DFT results

According to r²SCAN, AgGeIO6 (space group P-31c, trigonal) has an absolute value of eQV_zz/h at the oxygen nucleus of 8.32 MHz and a highest O NQR frequency of 2.28 MHz.

At the r2SCAN+U+rVV10 level, Ag3CrCl8 (space group C222, orthorhombic) shows a N(E_F) of 0.55 per eV per atom.

At the r²SCAN level, ZrFe4B (space group P6/mmm, hexagonal) shows an interband contribution to ε_2 at 0.5 eV of 70, an interband contribution to ε_2 at 0.75 eV of 60, an interband contribution to ε_2 at 1 eV of 43, an interband contribution to ε_2 at 1.25 eV of 37, an interband contribution to ε_2 at 1.5 eV of 30 and an interband contribution to ε_2 at 2 eV of 25.

At the r²SCAN level, SrCaAuZn (space group Amm2) shows a Sr 4d PDOS at E_F (states/eV/Sr atom) of 0.72, a Ca 3d PDOS at E_F (states/eV/Ca atom) of 0.52, an Au 5d PDOS at E_F (states/eV/Au atom) of 0.043 and a Zn 3d PDOS at E_F (states/eV/Zn atom) of 0.005.